Calculated properties

Crystal  Symmetry  System  Method  Remark  Result
Cu$_{2}$TeSe$_{3}$  Cc, No. 9  -  r²SCAN  -  electron effective mass 0.49 m_e
Ga4As3Bi  C2  In substituting for Ga (next to 2 As and 2 Bi), 1 in 24  LDA  doubtful: it includes the strain energy of another functional's geometry  substitution energy 0.46 eV